DFT results

| crystal | symmetry | system | functional | result |
|---|---|---|---|---|
| In5As3Se3 | Cm | (010) surface | r2SCAN+rVV10 | ionization potential 5.8 eV |
| Cd2Zn2TeSe3 | No. 5 | - | r2SCAN with independent particles and HSE06's gap | spread of the onset of absorption between polarisations 0.07 eV; electronic permittivity by independent particles 6.50; limiting solar efficiency of a film 500 nm thick 24.9 %; absorption coefficient at 589 nm 3.53 per μm |